Computed values

monoclinic HfO2 (space group No. 14), Nb_{Hf}-S_{O} pair, charge -1, spin 1, on the O site with 3 Hf at a mean 2.08 Å, about C1 symmetry, nucleus: Hf with 6 O at 2.04 to 2.34 Å and 1 S at 2.37 Å, 4.41 Å from the atom with the most spin
functional: HSE06
remark: hardly checked against measurements for such a metal; the isotropic part lacks core polarization
Hf-177 isotropic HFCC: 9.82 MHz
dipolar ¹⁷⁷Hf hyperfine coupling constant T (A∥ = a_iso + 2T): 0.63 MHz